Simulation summary

Ga2O3 (amorphous), O atom (bonded to 3 Ga; 2.73 Å from the defect) at an O vacancy holding one H (charge -1; as H on metal; the missing O was bonded to 3 Ga; nearest metals Ga at 2.0 Å, Ga at 2.0 Å, Ga at 2.6 Å, Ga at 2.7 Å and Ga at 3.0 Å) by HSE06 on r2SCAN geometries (remark: such values missed their lab check; a learned potential made the glass; metals trap two of the electrons) → C_Q(¹⁷O) 5.67 MHz
α-cristobalite SiO2(101) with 4.9 single silanols per nm², band of the bend of NH bonded to Mo and N (the lower in wavenumber of 2 such; one mode per cell) at the reacting site after the step O-MoCl4* + N2H4 → O-MoCl3(NHNH2)* + HCl (earlier: MoCl5 binds at O-H and loses Cl as HCl), 1.6 nm² cell by r2SCAN+rVV10 (remark: not checked against measurements; the product may have lower forms) → surface-normal component of the infrared intensity per cell 29 km/mol
gaseous AlEtCl, name: chloro(ethyl)aluminium by G0W0@ωB97X-D3(BJ)//ωB97X-D3(BJ) (remark: not checked against measurements) → binding energy of occupied level 13, counted from the highest, with levels of like energy grouped 24.6 eV
bare TiN (100) substrate, Ga atom (in C4H10Ga; bonded to 2 C, and to N and Ti of the surface) of the adsorbed product of the step GaEt3 → GaEt2* + Et*, coverage 0.86 × 10¹⁴ cm⁻² by PBEsol ΔSCF on r2SCAN+rVV10 geometries (remark: not checked against measurements; the product may have lower forms) → ΔBE(Ga 2p3/2) + Φ(adsorbate-free surface), relative to Ga coordinated to 3 C in gaseous GaEt3 -3.57 eV
otherwise adsorbate-free InSb(110) surface, reaction AsH3(g) + CH3* → AsH2* + CH4(g) (exchange with a surface group; the molecule's H atom bonds to the surface group's C atom, and the rest of the molecule stays on the surface) at a surface In atom, co-adsorbed H on an adjacent Sb, slab supercell with 1.80 nm² surface area per side by rev-vdW-DF2//r2SCAN+rVV10 (remark: not checked against measurements) → surface reaction barrier from the adsorbed reactant, E_act 0.95 eV, energy of the transition state above the separated reactants 0.50 eV, E_a,rev (from adsorbed products) 1.61 eV
adsorbate-free CoO(100), ligand transfer O* + SO2Cl2 → O-SO2Cl* + Cl*, which hands Cl to a top Co atom (originally bonded to 5 O), simulation cell with a 1.42 nm² cross-section parallel to the surface by HSE06-D3(BJ)//r2SCAN+rVV10 (remark: not checked against measurements; includes a rearrangement of the surface) → reaction energy from the separated reactants to the product -2.07 eV
4H-SiC, N–F complex (N_C–F_C), 4H polytype, charge -1, C1 symmetry, atom: the defect's N, with 3 Si as neighbours by HSE06 at r2SCAN's lattice → Einstein frequency along the stiffest axis (all other atoms fixed) 829 1/cm
amorphous WO3 with one added Ir atom, lowest-energy site per supercell, averaged over supercells by HSE06 on r2SCAN geometries (remark: not checked against measurements; a learned potential made the glass; charge or spin leaves the guest in some cells; an electronic state is unsure) → double donor level (+/2+) above E_v 3.30 eV
SiH2OC(CH3)(CHC(CH3)(O))(ads) → SiHOC(CH3)(CHC(CH3)(O))(ads) + H(ads) on Rh(100) by rev-vdW-DF2 (remark: not checked against measurements) → ΔE_r (each adsorbed species calculated separately) -0.97 eV
initially bare Si(100), with buckled dimers (p(2×2)), after adsorbing 6.8 HBr per nm², 1.18 nm² cell by HSE06//r2SCAN+rVV10 (remark: a rebuilt layer, which a real surface needn't reach; r2SCAN+rVV10 missed its lab check on level shifts) → VBM of the upper half of the slab vs. vacuum -6.24 eV, LUMO level of the upper half of the slab relative to vacuum -4.18 eV
ZnInGaO4 (R3m, No. 160), Sc at the Ga position (Sc_Ga), ordered model, charge q = 0, n_def = 1×10²⁰ cm⁻³ by r2SCAN + T-matrix and Boltzmann transport (remark: this method missed its lab check; the real, disordered material conducts heat much less well) → κ_L ∥ c at 300 K 17.0 W m⁻¹ K⁻¹
tetragonal PbTiO3, Pt at the Ti position (Pt_Ti) by HSE → highest thermodynamically stable charge state 1 e, lower limit of the stable charge states -4 e
vanadium on In's site in free-standing monolayer InSe by r2SCAN+rVV10 (remark: a lower bound, as the guest's own compounds aren't counted; not checked against measurements) → formation energy at q = 0 under indium-rich conditions with body-centered cubic vanadium as the V source 0.79 eV, formation energy at q = 0 under selenium-rich conditions with body-centered cubic vanadium as the V source -0.41 eV
a (111) superlattice of rock-salt MgO and ZnO, 2 and 2 cation planes in turn, stress-free, space group R-3m, pseudocubic axes a ≤ b ≤ c, single domain at 0 K and fixed strain by DFT-LDA (remark: not checked against measurements; r2SCAN+rVV10 misses the rise in permittivity seen in real (Be,Mg)O films) → ε_r (E ⊥ layers, between ±1 MV/cm) 13.6, induced polarization perpendicular to the layers at E = 1 MV/cm 1.12 μC/cm², energy stored per unit volume at 1 MV/cm along the layer normal 0.56 J/cm³
uncharged 180° DW in SnS-type SnGeTe2 monolayer (top sublayer Ge/Te, bottom sublayer Sn/Te), wall seeded at an upper-metal atomic row, 2 walls per 10 cells by DFT-LDA (remark: not checked against measurements; the wall may be at a saddle, and functionals differ widely) → wall line energy γ_DW (negative values indicate a preference for stripes) 19.44 meV/Å, DW thickness via the steepest gradient between neighboring rows 10.6 angstrom, polar displacement ratio u_max/u_0 (peak between walls over uniform layer) 0.91
tetragonal SrTiO3 (I4/mcm, No. 140), Ag at the Ti position (Ag_Ti), μ_tot(q = -1) = 2 μB, μ_tot(q = -2) = 1 μB by r2SCAN + one-dimensional multiphonon theory with HSE06 coupling (remark: the carrier changes its orbital on the way; depends on the cell's size; may include a distortion of the host itself; from an extrapolated curve; depends on where the coupling is taken; such values missed their lab check badly, and real capture can be far faster) → direct nonradiative multiphonon electron capture cross section at T = 300 K, initial charge state -1 3.2e-15 cm²
SiCl3I* dissociation to SiCl2I* and Cl* on C54-phase TiSi2(131) with mixed Si/Ti termination (indexed with a < b < c) by RPBE//rev-vdW-DF2 (remark: an adsorbate has partly split; it probably has a faster way to split; further bonds break past the saddle) → E_a from the adsorbed reactant 0.14 eV
reaction Ru(chd)(CO)3* → Ru(cyclo[CH2CHCHCHCHCH])(CO)3* + H* on Ru(10-15) precovered with 5.9 O per nm², 1.69 nm² cell, chd: 1,3-cyclohexadiene by harmonic transition-state theory on rev-vdW-DF2 (remark: this method missed its lab check on clean surfaces' barriers; a ligand is bound by another atom than usual; the layer rearranges into a higher form than its reference, and a lower one may exist; an adsorbed state may be short-lived; the search may have missed a lower arrangement of the layer; may be too fast, as any rise to the separated fragments isn't counted) → log10(k_1/s⁻¹), forward step, T = 200 °C 2.3, log10(k_1/s⁻¹), forward step, T = 300 °C 4.3, log10(k_1/s⁻¹), forward step, T = 400 °C 5.6
In2O3 (amorphous), In atom (bonded to 6 O at 2.15 to 2.49 Å), pristine, quenched model 6 by r²SCAN (remark: such values missed their lab check, which had only other elements; a learned potential made the glass) → ¹¹⁵In nuclear quadrupole coupling constant (C_Q) 167 MHz, electric field gradient asymmetry parameter 0.76
interstitial oxygen close to the interface between Al2O3 and GaN(0001), 0.0 Å into the GaN from interface 2, the N face, (000-1), of GaN against Al2O3, bonded to 3 Ga at charge +2, bonded to 3 Al at charge -2 by HISS (remark: one site in one model; not converged with the cell's size; its depth differs with its charge; the same calculation in HSE06 missed its lab check) → effective Hubbard correlation energy U of the defect at charge -1 -1.40 eV
β-Si3N4(0001) with F and NH coverages of 6.0 and 6.0 nm⁻², etch step (*N)2SiF2 + HF(g) + HF(g) → (*N)SiF3 + *NH + HF(g) (HF breaking the Si-N back bond, with a second HF as the proton's relay; once the site has reacted with 1 HF; the site also has a dative bond to *NH2), computational cell spanning 1.50 nm² in the surface plane by HSE06-D3(BJ)//r2SCAN+rVV10 (remark: not checked against measurements; other bonds change too) → ΔE (separated reactants → separated products) -1.44 eV, reaction energy from separated reactants to separated products at the most favorable site found -1.49 eV, reaction energy ΔE_r (free reactants to adsorbed products, desorption excluded) -1.74 eV, desorption energy of the gas-phase product 0.30 eV
C at the Σ19 (116)[1-10] symmetric tilt grain boundary in bcc W, interstitial, 3.23 solute atoms per nm² by LAK + Landauer transport (remark: the same calculation in r2SCAN missed its lab check on pure metals' clean boundaries; the functionals differ widely on the added resistance; may not be converged) → excess specific resistance relative to the clean boundary -0.39 fΩ m², resistance-area product 1.18 fΩ m², mean probability of electron backscattering at the interface 47.8 %, G/A (Landauer) 0.4037 ×10¹⁵ S/m²
zinc segregated at the Cu(111)∥N-terminated wz-AlN(000-1) coincidence interface, one solute atom per 0.72 nm², with AlN strained -2.2% and -2.2% to fit a 13:9 surface-cell match at 13.9° rotation by GGA-PBEsol (remark: the same calculation in r2SCAN missed its lab check; an idealized interface, with no sites tried inside the AlN; the cell's two interfaces act on each other across the thin layer; the conductor would break within itself first; the fracture surfaces are metastable) → free-surface minus interface segregation energy per solute atom (Rice-Wang, negative = embrittling), with the solute on the Cu fracture surface 0.13 eV
gas-phase abstraction TaH3Cp2 + O → TaH2Cp2 + OH by ωB97M-V on a saddle from the learned potential OrbMol-v2 (remark: not checked against measurements; DFT didn't confirm this saddle; strong spin-orbit coupling is left out) → relative electronic energy of the TS, triplet path, referenced to infinitely separated reactants -54.9 kJ/mol
amorphous Ga-Zn-O with Ga:Zn = 1:2, O atom (neighbours Zn at 1.94 Å (which has 3 O), Ga at 1.95 Å (4 O), Zn at 2.02 Å (4 O), Zn at 2.14 Å (5 O); 3.47 Å from the defect) at an O vacancy (charge +2; the missing O was bonded to 1 Ga and 3 Zn; nearest metals Zn at 2.3 Å, Zn at 2.4 Å, Zn at 2.7 Å, Ga at 3.0 Å and Ga at 3.5 Å) by HSE06 ΔSCF on r2SCAN geometries (remark: not checked against measurements; a learned potential made the glass; without the cell's charged background, about 0.2 eV higher per unit of positive charge) → O 1s XPS binding energy shift vs. the mean over O atoms in the defect-free film 0.41 eV
Si-O bond cleavage in Si(OH)3-OH by HF2⁻ in aqueous solution, with 4 extra explicit water molecules and 1 M etchant, via an associative route by ωB97M-V/SMD//B3LYP-D4 (remark: this method missed its lab check) → relative electronic energy of the product complex (separated reactants set to zero) -73.8 kJ/mol
zircon-type HfSiO4, Cu at the Hf position (Cu_Hf), charge +1, spin 2, about C1 symmetry, nucleus: O with 1 Si at 1.64 Å, 1 Cu at 1.93 Å and 1 Hf at 2.16 Å, 1.93 Å from the atom with the most spin by HSE (remark: a lower, rearranged state exists) → smallest-magnitude principal value of the ¹⁷O hyperfine tensor -0.04 MHz, ¹⁷O A-tensor eigenvalue of intermediate magnitude -0.31 MHz, principal component of A(¹⁷O) with the largest absolute value -42.0 MHz, core spin-polarisation contribution to A_iso(¹⁷O) 11.3 MHz
Ge-I, S–Al complex (S_Ge–Al_Ge), μ_tot(q = 0) = 1 μB, μ_tot(q = -1) = 0 μB by HISS (remark: it has rearranged away from the named sites; one vibration describes it poorly; such values missed their lab check) → Huang–Rhys S of the final charge state 0 after a vertical transition at the geometry of charge state -1 46, effective phonon frequency ħΩ for charge state 0 in the 0/-1 configuration coordinate diagram 14 meV, Huang–Rhys S of the final charge state -1 after a vertical transition at the geometry of charge state 0 24, effective phonon frequency ħΩ for charge state -1 in the 0/-1 configuration coordinate diagram 13 meV
rock salt ZnO with S on 2.08% of the anion sites, Zn48O47S cell at its equilibrium lattice parameters by r²SCAN (remark: not checked against measurements) → unit-cell dimension a 4.286 angstrom
bare Cu(111) slab, C atom (in C2H6N; bonded to 3 H and N; one of 2 alike) of the adsorbed product of the step Ta(NMe2)5 → Ta(NMe2)4* + NMe2*, coverage 1.14 × 10¹⁴ cm⁻² by r2SCAN ΔSCF on r2SCAN+rVV10 geometries (remark: its lab check passed, but had no case like this; the product may have lower forms; the hole is probably overscreened in this small cell) → C 1s BE (vs. E_F, one-point calibration to experiment) 285.33 eV
ordered Mg0.5Zn0.5Se (P-4m2, No. 115), Ba at the Zn position (Ba_Zn), ordered alloy by HSE (remark: this charge state isn't settled) → minimum Ba–Se interatomic distance in charge state +2 3.02 angstrom, Ba off-site displacement, q = +2 1.52 angstrom, minimum Ba–Se interatomic distance in charge state 0 2.99 angstrom, Ba off-site displacement, q = 0 0.02 angstrom
amorphous phase of In-Ga-Zn-O with 1:3:6 cation stoichiometry, Ga atom (bonded to 4 O; to 5 O without the defect; 3.11 Å from the defect) at an O vacancy holding two H (charge +2; as one H on metal and a hydroxyl; the missing O was bonded to 3 In and 1 Zn; nearest metals In at 2.2 Å, In at 2.4 Å, Zn at 2.5 Å, In at 3.1 Å and In at 3.2 Å) by r²SCAN (remark: such values missed their lab check; a learned potential made the glass) → NQCC C_Q for Ga-71 -19.4 MHz, electric field gradient asymmetry parameter 0.73